r2SCAN0 gives ReCl₃ in #166 a computed least direct gap of 2.54 eV.

MACE-MPA-0 (a learned potential that was trained on PBE), at its own relaxed structure and not DFT's gives YFe₃ in #166 a formation energy of -0.06 eV/atom.